Computed values

Al2O3(0001) (α phase, clean surface), surface Al atom (bonded to 3 O, and to Cl of the adsorbate; 0.2 Å above the adsorbate-free surface's top heavy atom; one of 2 alike) beside intact adsorbed SiH2Cl2, coverage 0.73 × 10¹⁴ cm⁻² / r2SCAN+rVV10 (remark: at best metastable, as a reacted form is lower) / Al-O bond distance 1.70 angstrom / Al(surface)-Cl(adsorbate) bond distance 2.57 angstrom
bare Mo(110), Al atom (in C4H10AlO; bonded to O and C, and to 2 Mo of the surface) of reacted AlMe2(OiPr) (split into C4H10AlO (on Mo) and CH3 (on Mo)), coverage 0.89 per nm² / r2SCAN+rVV10 (remark: other products may be lower) / Al-O bond distance 1.87 angstrom / Al-C bond distance 1.96 angstrom / minimum adsorbate–substrate bond length d(Al–Mo) 2.62 angstrom / longest adsorbate–surface Al–Mo bond 2.84 angstrom / z − z(top heavy atom of the adsorbate-free surface) 2.2 angstrom
bare (100)-oriented silicon surface with asymmetric dimers in a primitive (2×2) pattern, Al atom (bonded to O and 2 C, and to Si of the surface) of intact adsorbed AlMe2(OiPr), coverage 0.85 × 10¹⁴ cm⁻² / r2SCAN+rVV10 (remark: at best metastable, as a reacted form is lower) / Al-O bond distance 1.93 angstrom / Al-C bond distance 1.96 angstrom / bond length between adsorbate Al and surface Si 2.51 angstrom / z − z(top heavy atom of the adsorbate-free surface) 2.2 angstrom